Q: What does r2SCAN give for orthorhombic Ti7V2B6C5 (space group Cmmm)?
A: The formation energy is -1.0 eV per atom.

Q: What does r2SCAN+rVV10 give for rhombohedral NiZr19Br19 (space group R-3)?
A: The density is 5.65 g/cm³, the cohesive energy is 4.87 eV/atom and the states at Fermi level is 0.155 per eV per atom.

In experiments on FeBO3 (R-3c), the ordered moment is 4.7 μB (for Fe, 77 K) and the saturation magnetisation is 0.0115 T (300 K, weak ferromagnetic moment).
Task: estimate the r2SCAN result for calcite-type FeBO3 (space group R-3c).
Answer: largest atomic moment 3.94 μB, magnetisation 0.00 T and lead of parallel spins over the best other order -165 meV per magnetic atom

Q: What does r2SCAN give for GaAl2GeSiAs3 (space group R3m)?
A: The magnetic moment is 0.0 μB per atom.